r2SCAN+U+rVV10 run on Sn2VO6 [Pnnm, no. 58] finished: E_f = -2.13 eV/atom
r2SCAN+rVV10 run on HgGe2Bi2 [P-3m1, no. 164] finished: E_f = 0.20 eV/atom
DFT (r2SCAN) run on V3BN4 [P63mc, no. 186] finished: E_f = -1.10 eV/atom
r2SCAN+rVV10 run on Sc2GeS5 [Cmmm, no. 65] finished: E_f = -1.51 eV/atom